GaZn3Ag4 (P4/mmm) by r²SCAN → perceptual lightness L* 89, color coordinate a* 4, CIE 1976 b* coordinate 1, C* (CIELAB color) 4
InAu2Sb (P-6m2) by r²SCAN → perceptual lightness L* 89, color coordinate a* -3, CIE 1976 b* coordinate 5, C* (CIELAB color) 6
NdRh2Ge2 (I4/mmm) by r²SCAN → perceptual lightness L* 73, color coordinate a* 4, CIE 1976 b* coordinate 4, C* (CIELAB color) 5
SnAu2Sb (Pmmm) by r²SCAN → perceptual lightness L* 92, color coordinate a* -2, CIE 1976 b* coordinate -2, C* (CIELAB color) 2
Ta6S (P-1) by r²SCAN → perceptual lightness L* 80, color coordinate a* 0.00, CIE 1976 b* coordinate 2, C* (CIELAB color) 2
Sn2Mg2LaBa (P-3m1) by r²SCAN → perceptual lightness L* 73, color coordinate a* -1, CIE 1976 b* coordinate -3, C* (CIELAB color) 3
Pt3NiCa2Sb4 (P-4m2) by r²SCAN → perceptual lightness L* 71, color coordinate a* 7, CIE 1976 b* coordinate 3, C* (CIELAB color) 8
ZnLa6Se5 (C2/m) by r2SCAN+rVV10 → perceptual lightness L* 59, color coordinate a* 14, CIE 1976 b* coordinate 15, C* (CIELAB color) 21
BiNi2S (I-42d) by r²SCAN → perceptual lightness L* 79, color coordinate a* 1, CIE 1976 b* coordinate 2, C* (CIELAB color) 3
Ru2MnScC (P4/mmm) by r²SCAN → perceptual lightness L* 77, color coordinate a* -4, CIE 1976 b* coordinate 2, C* (CIELAB color) 4
InAg3Mg2 (Cmmm) by r²SCAN → perceptual lightness L* 87, color coordinate a* -1, CIE 1976 b* coordinate -5, C* (CIELAB color) 5
Zn7AuAg2 (Cm) by r²SCAN → perceptual lightness L* 88, color coordinate a* 0.00, CIE 1976 b* coordinate 1, C* (CIELAB color) 1
CaAu4Zn2Sn (R-3m) by r²SCAN → perceptual lightness L* 89, color coordinate a* -2, CIE 1976 b* coordinate -2, C* (CIELAB color) 3
Ga16Co3Zr4 (P4/mmm) by r²SCAN → perceptual lightness L* 78, color coordinate a* 3, CIE 1976 b* coordinate 2, C* (CIELAB color) 4
InIr3Ba3 (Cmcm) by r²SCAN → perceptual lightness L* 73, color coordinate a* 1, CIE 1976 b* coordinate 0.00, C* (CIELAB color) 1
B2 PtZr by r²SCAN → perceptual lightness L* 83, color coordinate a* -5, CIE 1976 b* coordinate 45, C* (CIELAB color) 45
Ca3La5Se8 (R-3m) by r2SCAN+rVV10 → perceptual lightness L* 46, color coordinate a* -2, CIE 1976 b* coordinate 15, C* (CIELAB color) 15
PdBaGe (P213) by r²SCAN → perceptual lightness L* 76, color coordinate a* -4, CIE 1976 b* coordinate 2, C* (CIELAB color) 4
Ga3SrBa3 (P63/mmc) by r²SCAN → perceptual lightness L* 76, color coordinate a* 0.00, CIE 1976 b* coordinate -1, C* (CIELAB color) 1
Ag3Mg9Ba (C2/m) by r²SCAN → perceptual lightness L* 89, color coordinate a* -1, CIE 1976 b* coordinate 1, C* (CIELAB color) 1
FePd6Te (P4/mmm) by r²SCAN → perceptual lightness L* 84, color coordinate a* 1, CIE 1976 b* coordinate 1, C* (CIELAB color) 1
CdAu5Li6 (Immm) by r²SCAN → perceptual lightness L* 92, color coordinate a* -1, CIE 1976 b* coordinate 1, C* (CIELAB color) 2
Zn2Ag2Ca (I4/mmm) by r²SCAN → perceptual lightness L* 93, color coordinate a* 0.00, CIE 1976 b* coordinate 2, C* (CIELAB color) 2
AgCuPtMg3Y3 (P-6) by r²SCAN → perceptual lightness L* 82, color coordinate a* -2, CIE 1976 b* coordinate 6, C* (CIELAB color) 6